First-principles data

Task: estimate the r2SCAN molecular dynamics result for the recoil ejection of S from the surface of monolayer of MoS2, then modified (S replaced by 2 O: 2.9 per nm²) (one trajectory with 7.75 eV imparted along the outward normal to S lying 2.17 Å below the uppermost atom and held to the surface by 4 S-Mo bonds, 1.40 nm² surface cell at 0 K).
Answer: gain in potential energy (at 8.1 fs) 1.31 eV, gain in potential energy (at 17.57 fs) 3.54 eV, gain in potential energy (at 27.66 fs) 4.93 eV, gain in potential energy (at 43.21 fs) 5.73 eV, gain in potential energy (at 61.12 fs) 6.32 eV and gain in potential energy (at 82.12 fs) 6.51 eV

Task: estimate the rev-vdW-DF2 result for CNH adsorbate on D0₂₃-type ZrAl3(110), Al termination.
Answer: net Bader charge on the adsorbate -2.25 e, work function change on adsorption (one adsorbate per 1.47 nm²) -0.14 eV and highest harmonic wavenumber of the adsorbate 3281 cm-1

Q: What does harmonic transition-state theory on optB88-vdW//rev-vdW-DF2 give for the reaction MoF5* + SiI3* → MoF4* + SiFI3* on the Si-terminated Mo5Si3(110) surface (remark: the same calculation in rev-vdW-DF2 missed its lab check on barriers)?
A: The log10 of the forward rate constant in s⁻¹ (200 °C, per site at unit coverages) is 3.9, the log10 of the forward rate constant in s⁻¹ (300 °C, per site at unit coverages) is 5.6 and the log10 of the forward rate constant in s⁻¹ (400 °C, per site at unit coverages) is 6.8.

Task: estimate the PBEsol on HSE06 geometries result for Mo on In's site next to N on O's site in bixbyite In2O3 in Ia-3 (charge +1, spin 1/2, on the In site with 6 O at a mean 2.19 Å, about C1 symmetry, nucleus: In with 6 O at 2.12 to 2.24 Å, 3.95 Å from the atom with the most spin) (remark: not a gapped ground state in this method).
Answer: quadrupole coupling eQVzz/h of ¹¹⁵In -121 MHz and net spin on the atom (in its Voronoi cell) 0.005 electrons

Q: What does HSE06 on r2SCAN geometries give for an O atom (bonded to 4 Zn; to 5 Zn without the defect; 3.24 Å from the defect) at an O vacancy (charge 0; the missing O was bonded to 1 Ga and 2 Zn; nearest metals Zn at 1.6 Å, Zn at 1.6 Å, Ga at 2.4 Å, Zn at 2.7 Å and Zn at 2.8 Å) in Ga-Zn-O in the amorphous phase (Ga:Zn at. ratio 1:5) (remark: such values missed their lab check; a learned potential made the glass)?
A: The quadrupole coupling C_Q of ¹⁷O is 4.34 MHz.

Task: estimate the HSE06-D3(BJ)//r2SCAN+rVV10 result for the reaction As4(g) → As4* (adsorption of a growth species) on bare GaAs(110) surface (1.35 nm² surface cell) (remark: not checked against measurements).
Answer: adsorption energy (negative if bound) -1.15 eV

Task: estimate the r2SCAN on HSE06 geometries result for the magnesium–beryllium complex (Mg_C–Be_C) in diamond (C) (charge 0, spin 1, about C3v symmetry, nucleus: C with 4 C at 1.49 to 1.55 Å, 1.49 Å from the atom with the most spin, mean of 3 alike) (remark: in a test radical the isotropic part was over 25% off the all-electron value).
Answer: isotropic ¹³C hyperfine coupling a -8.09 MHz and axial ¹³C hyperfine coupling b (A∥ = a + 2b) 0.76 MHz

Task: estimate the ωB97M-V//ωB97X-D3(BJ) result for gaseous BMe(hfac) (name: (hexafluoroacetylacetonato)(methyl)boron) (remark: not checked against measurements).
Answer: adiabatic electron affinity 1.78 eV

Task: estimate the HISS result for chlorine incorporated in place of oxygen in an amorphous oxide of In, Ga and Zn in the atomic ratio 10:1:1 (at the oxygen site whose three bonds to indium measured 2.01, 2.12 and 2.14 Å before defect formation) (remark: a learned potential made the glass; not checked against measurements; one site in one model; one of its charges may have a lower form; includes a lasting rearrangement of the glass).
Answer: transition level below conduction band (+1/-1) -0.68 eV

Q: What does r2SCAN give for Te-site S at the 30° Zn-core Shockley partial in ZnTe in F-43m (Burgers vector 1/6⟨112⟩, line along ⟨110⟩, glide plane (111), core structure: glide set, unreconstructed, one defect per 17.3 Å of line)?
A: The distance from S to its nearest atom (at the core, charge 0) is 2.29 Å, the Löwdin charge of S (at the core, charge 0) is -1.07 e, the distance of its best site from the core's centre (charge 0) is 2.7 Å and the excess Voronoi volume of its best site in the clean core (charge 0) is -1.9 %.

Task: estimate the LAK on r2SCAN geometries result for Ge-substituted GaP (F-43m, Ga-site dopant fraction 6.25%, dopant concentration 1.5×10²¹ cm⁻³) (neutral dopants arranged periodically, fixed undoped r2SCAN cell, without spin-orbit interaction) (remark: not checked against measurements; its carriers are neither clearly free nor bound).
Answer: calculated mean energy of the majority-spin impurity band in the gap (above the valence band edge) 2.19 eV, calculated bottom of the majority-spin impurity band in the gap (above the valence band edge) 1.74 eV, calculated top of the majority-spin impurity band in the gap (above the valence band edge) 2.34 eV, filling of the majority-spin impurity band in the gap 80 %, share on Ge of the majority-spin impurity band in the gap 25 % and share on Ge's neighbors of the majority-spin impurity band in the gap 37 %

Q: What does DD-r2SCAN give for the hafnium–carbon complex (Hf_Ga–C_O) in beta-Ga2O3 (most stable geometry for each charge state) (remark: the pair may not be bound; its two charges lie on unlike sites or axes; not checked against measurements)?
A: The transition level above valence band (+1/-1) is 3.94 eV, the pressure coefficient of the transition level's height above the valence band (+1/-1) is 17 meV/GPa and the pressure coefficient of the transition level's depth below the conduction band (+1/-1) is 28 meV/GPa.

Task: estimate the r2SCAN+rVV10 on r2SCAN geometries result for a-SiO2 of ordinary density, built by bond switching, containing one interstitial Rh atom (charge state 0, ground-state site in each structural model, averaged over models) (remark: not checked against measurements; the glass is a bond-switching model).
Answer: solution energy (against bulk Rh) 3.79 eV and solution energy (against a free Rh atom) -2.00 eV

Q: What does HSE06 give for a palladium dopant on a zirconium site (Pd_Zr) in monoclinic ZrO2 in P21/c (charge +1, spin 1/2, about C1 symmetry, nucleus: Pd with 6 O at 1.94 to 2.11 Å, part of the defect, 2.0 Å from the atom with the most spin) (remark: transition-metal guests' couplings missed their lab check; a lower, rearranged state exists; the orbital term is left out, and may be large)?
A: The axial ¹⁰⁵Pd hyperfine coupling b (A∥ = a + 2b) is 3.82 MHz.

Q: What does r2SCAN ΔSCF on r2SCAN+rVV10 geometries give for an I atom (bonded to Ti, and to 3 Ru of the surface; one of 2 alike) of intact adsorbed TiI4 on bare Ru(0001) (coverage 0.99 per nm²) (remark: not checked against measurements; partly dissociated, with a bond stretched by over 18%; at best metastable, as a reacted form is lower)?
A: The core-level I 3d5/2 binding-energy shift (relative to I bonded to Ti in gaseous titanium tetraiodide, after adding the adsorbate-free surface's work function) is -1.00 eV, the initial-state part of the I 3d5/2 shift (relative to I bonded to Ti in gaseous titanium tetraiodide, after adding the adsorbate-free surface's work function) is 1.38 eV and the final-state (screening) part of the I 3d5/2 shift (relative to I bonded to Ti in gaseous titanium tetraiodide, after adding the adsorbate-free surface's work function) is -2.38 eV.

Q: What does r2SCAN give for a Zn atom (bonded to 3 O and 1 H; to 4 O without the defect; 1.65 Å from the defect) at an O vacancy holding one H (charge -1; as H on metal; the missing O was bonded to 2 In and 1 Zn; nearest metals In at 1.8 Å, In at 1.9 Å, Zn at 2.2 Å, Ga at 3.3 Å and Zn at 3.5 Å) in amorphous InGaZnO4 (cooled at 3 K/ps) (remark: not checked against measurements; a learned potential made the glass; it may ionize in a larger cell; metals trap two of the electrons, and in HSE06 such forms are almost never as stable as charge +1; without the cell's charged background, about 0.2 eV higher per unit of positive charge; with the core hole its sign may differ)?
A: The initial-state Zn 1s binding-energy shift (relative to its element's mean in the defect-free film) is 0.66 eV and the initial-state Zn 1s binding-energy shift (relative to the same atom without the defect) is 0.10 eV.

Q: What does r2SCAN on r2SCAN+rVV10 geometries give for an O atom (bonded to C, and to 2 Hf of the surface) of intact adsorbed CO2 on bare monoclinic HfO2(001) (coverage 0.95 per nm²) (remark: the surface is metastable, as it has a lower form)?
A: The Bader charge of O (ground state) is -1.27 e, the Bader charge of O (with the core hole, counting its charge) is -0.73 e and the adsorbate's gain of Bader electrons with the core hole (which overstates the charge transfer) is 0.37.

Task: estimate the HSE06 result for an Al atom (bonded to 5 O at 1.78 to 1.98 Å; bonded to the added O; 1.6 Å into the amorphous Al2O3 from the interface) at an As dangling bond (backed by one Al, one Ga and one In) with added OH (charge 0; 0.6 Å into the In0.5Ga0.5As from the interface) in a stack of Al2O3 on As-terminated In0.5Ga0.5As(001) (remark: one small model of the interface; the alloy is an ordered stand-in).
Answer: intrinsic-atomic-orbital (IAO) charge of Al (ground state) 1.29 e

Q: What does LDA give for 2D TaOClBr of NbOI2 type with alternating Cl–Br bridge order and metal pairing across Cl (relaxed from a polar initial structure) (remark: not checked against measurements; it has no polar well)?
A: The lattice constant along the metal-oxygen chain axis is 3.821 Å, the lattice constant along the halogen-bridged axis is 6.733 Å, the thickness between its outer atomic planes is 3.87 Å and the metal dimerization (long minus short metal-metal distance across the halogen bridges) is 0.966 Å.

Q: What does HSE06 on r2SCAN+rVV10 geometries give for polar orthorhombic (Pca21) HfO2 with Y on 6.25% of the cation sites and Nb on 6.25% of the cation sites ((001) film at -2% biaxial strain, one quasi-random Hf28Y2Nb2O64 cell, lowest unconstrained path found for polarization reversal in 32 formula units) (remark: not checked against measurements; the path passes a structure below both polar states)?
A: The switching barrier is 33.6 meV per formula unit.

Task: estimate the PBEsol on HSE06 geometries result for a rhodium dopant on a zinc site (Rh_Zn) in ZnO (charge +1, spin 1, about C3v symmetry, nucleus: Zn with 4 O at 1.94 to 2.01 Å, 2.99 Å from the atom with the most spin, mean of 3 alike) (remark: the isotropic part lacks core polarization).
Answer: isotropic ⁶⁷Zn hyperfine coupling a -2.07 MHz and axial ⁶⁷Zn hyperfine coupling b (A∥ = a + 2b) 0.10 MHz

Task: estimate the r2SCAN+rVV10 result for a shorted capacitor of polar (Pca21) HfO2 (001) between Mo(110) electrodes (8 cation planes thick, bcc Mo strained to fit the film, abrupt single-domain model, polarization counted from cubic fluorite, with 1/2 H added for each outermost cation at its top interface, at the bottom electrode) (remark: this method missed its lab check; includes any change in the interface's bonding).
Answer: change in the electron barrier on polarization switching (pointing away from the electrode minus toward it) -0.44 eV and effective screening length -0.033 Å

Q: What does LAK on r2SCAN geometries give for an O atom (bonded to 1 In and 2 Ga; 2.57 Å from the defect) at interstitial H (charge -1; as H on metal; nearest metals Ga at 1.7 Å, Zn at 1.7 Å, Ga at 2.4 Å, In at 2.9 Å and In at 2.9 Å) in amorphous In-Ga-Zn-O (In:Ga:Zn = 3:2:1) (remark: such values missed their lab check; a learned potential made the glass; usually not the lowest form at this charge)?
A: The quadrupole coupling C_Q of ¹⁷O is 3.83 MHz.

Task: estimate the r2SCAN result for InAlP2(P-4m2):S_P 3.12%, 6.8×10²⁰ cm⁻³ (ordered alloy, neutral dopants in a periodic supercell, undoped r2SCAN lattice parameters, without SOC) (remark: the same calculation in HSE06 missed its lab check).
Answer: calculated change in the band gap on doping (between the host-like band edges) 0.010 eV